1. zeta′-Au5Sn, +3% biaxial strain in the (0001) plane: r2SCAN+rVV10 (remark: doubtful: the k-mesh, or the interpolation on it, may be too coarse) density of states within about 0.2 eV of the Fermi energy 0.322 states/eV per atom